r2SCAN meta-GGA gives a (100) slab of cobalt mononitride (P4_2/mnm, #136) a work function φ of 4.8 eV. r²SCAN+rVV10 gives Rb2CdZn5O7 (Pmn2_1, #31) an atomic volume of 14 Å3/atom. r2SCAN meta-GGA gives SrCu11Cd6AlGe5Te24 (P1, #1) a computed Eg of 0.0 eV. r²SCAN0 gives BaMgH3Br (Pnma, #62) an atomic volume of 18 Å3/atom.